compound  symmetry  method  mean atomic volume [Å³/atom]
TaReSb  F-43m, cubic  DFT (PBE)  20.7
ordered K0.5Li0.5NO3  R-3, rhombohedral  r²SCAN+rVV10  12.1
Si2H6ClF  Pc, monoclinic  r²SCAN+rVV10  14.1
KMgBr3  Pm-3m  HSE06 hybrid DFT  30.1
Rb2Mg(CO3)2  R-3m, rhombohedral  r2SCAN meta-GGA  13.1
Ca2FeTaO6  P21/c, monoclinic  r²SCAN+U  11.7
LaMnNiP2  P4/nmm, tetragonal  r²SCAN+rVV10  17.2
FeBeB  Pnma, orthorhombic  r2SCAN meta-GGA  7.5
Ac2NiO4  Immm, orthorhombic  r²SCAN+U+rVV10  15.7
KMnCrSe2  I-4m2  HSE06 hybrid DFT  24.7
WAsOF7  P1, triclinic  r²SCAN+D4  14.9
KBaVS4  I-4, tetragonal  DFT (PBE)  30.0
YSn2IF6  R-3m  HSE06 hybrid DFT  24.2
CaLuIr3Si  R-3m, rhombohedral  r2SCAN meta-GGA  16.9
Zr5Nb3Cd2Al4  Pm, monoclinic  r2SCAN meta-GGA  19.1
CsBaLuI6  P312, trigonal  DFT (PBE)  57.6